crystal  case  functional  remark  result
bare Si(100), with buckled dimers (p(2×2))  B atom (bonded to 3 C, and to Si of the surface) of intact adsorbed BMe3, coverage 0.85 per nm²  HSE06 ΔSCF on r²SCAN+rVV10 geometries  not checked against measurements; at best metastable, as a reacted form is lower  core-level B 1s binding-energy shift (relative to B bonded to 3 C in gaseous BMe3) -3.98 eV
Ta-terminated rock-salt TaN(111) / MnP-type NiSi(010) junction  listed from the bottom up, matched at 10:3 surface cells, strained by up to 1.7%, each crystal's close-packed rows turned from the last one's by 7°  PBEsol  the same calculation in r2SCAN missed its lab check; an idealized interface; a lower structure may exist  work of adhesion between TaN (bottom) and NiSi (top) 4.48 J m-2
formation of CH2CCH* and H* from CH2CCH2* on the Mo/N-terminated β-Mo2N(001) slab  -  r²SCAN+rVV10//rev-vdW-DF2  the same calculation in rev-vdW-DF2 missed its lab check  activation energy from the adsorbed reactant 0.56 eV; apparent activation energy relative to the gas-phase reactant -2.69 eV
AlN (aluminium nitride)  missing nitrogen atom next to a zinc substitutional on aluminum (v_N–Zn_Al), in its lowest form at each charge  HSE06  not checked against measurements  minimum principal component of the elastic dipole tensor, charge state +2, Fermi level at the valence band maximum (positive for expansion) 7.0 eV; second-largest principal value of the elastic dipole tensor Pij at q = +2 with the Fermi level at the valence band edge (positive sign for expansion) 9.4 eV; largest principal elastic dipole component, q = +2, Fermi level referenced to and set at the VBM (positive sign for lattice dilation) 22.8 eV